First-principles data

compound & symmetry & case & functional & average volume per atom [Å^3/atom] \\
\hline
Nb2MoRu9 & P4/mmm & -1.5% biaxial strain in the (110) plane & PBE & 14.3 \\